DFT results

LDA run on ScSbS in P4/nmm, lattice fixed to that of ScAsS (remark: doubtful: the k-mesh, or the interpolation on it, may be too coarse) finished: DOS within ~0.2 eV of E_F = 0.096 states/eV per atom
BLYP+SOC run on V₂FeCo in P4/mmm finished: DOS within ~0.2 eV of E_F = 1.296 states/eV per atom, maximum atom-resolved spin moment = 1.076 Bohr magnetons, largest orbital moment magnitude on any atom = 0.037 Bohr magnetons
MGGAC run on PbGe₃ in P4̄m2 finished: DOS within ~0.2 eV of E_F = 0.018 states/eV per atom
GGA-PBEsol run on Hf2Ge in I4/mcm, +1.5% uniaxial strain along [110] finished: DOS within ~0.2 eV of E_F = 0.414 states/eV per atom, ΔE vs. the undeformed cell = 2.783 meV/atom, applied uniaxial stress (σ > 0 for tension) = 3.117 GPa
GGA-PBEsol run on ordered NaZnGe₀.₅Sn₀.₅ in P6̄m2, lattice fixed to that of Sr₂Zn₂GeSn finished: DOS within ~0.2 eV of E_F = 0.545 states/eV per atom, single-crystal elastic constant C11 = 64.87 GPa, single-crystal elastic constant C12 = 28.25 GPa, single-crystal elastic constant C13 = 14.03 GPa, single-crystal elastic constant C33 = 1.34 GPa, single-crystal elastic constant C44 = 6.91 GPa
LDA run on Ni₂AgSn in Amm2 finished: DOS within ~0.2 eV of E_F = 0.665 states/eV per atom
v2-sregTM run on YRh3B2 in P6/mmm finished: DOS within ~0.2 eV of E_F = 0.406 states/eV per atom
HSE run on Nb₅Se₄ in I4/m, +0.75% [001]/[100] shear strain finished: DOS within ~0.2 eV of E_F = 0.402 states/eV per atom
WC run on rock-salt NiO, ε_biax = +1.6% in the (001) plane (remark: not the ground state) finished: DOS within ~0.2 eV of E_F = 0.683 states/eV per atom, average electron speed at the Fermi level = 3.006 10⁵ m/s, spin polarization near the Fermi level = -4.54 %, maximum atom-resolved spin moment = 1.320 Bohr magnetons [observed: unstrained NiO (rock salt, Fm-3m): ordered moment 2 μB (for Ni)]
AM05 run on LuGe₃ in Cmcm finished: DOS within ~0.2 eV of E_F = 0.309 states/eV per atom
mBEEF run on YbAg2P2 in P-3m1 finished: DOS within ~0.2 eV of E_F = 0.570 states/eV per atom
OFR2 run on rock-salt GaTe, -0.75% [001] uniaxial strain finished: DOS within ~0.2 eV of E_F = 0.391 states/eV per atom, average electron speed at the Fermi level = 11.45 10⁵ m/s, ΔE vs. the undeformed cell = 0.407 meV/atom, applied uniaxial stress (σ > 0 for tension) = -0.570 GPa
N12 run on PdSi in C2/m, lattice fixed to that of NiSi finished: DOS within ~0.2 eV of E_F = 0.247 states/eV per atom
BEEF-vdW run on NbRuFeIn in F4̄3m, ε_biax = +3% in the (001) plane finished: DOS within ~0.2 eV of E_F = 0.303 states/eV per atom, average electron speed at the Fermi level = 1.795 10⁵ m/s, ΔE vs. the undeformed cell = 26.56 meV/atom, average in-plane normal stress (+ tensile, − compressive) = 9.062 GPa
mBEEF run on 3R-Nb₂CS₂, -1.6% [112̄0] uniaxial strain finished: DOS within ~0.2 eV of E_F = 0.301 states/eV per atom
vdW-DF2 run on CuAg₂In₂ in P3̄m1 finished: DOS within ~0.2 eV of E_F = 0.245 states/eV per atom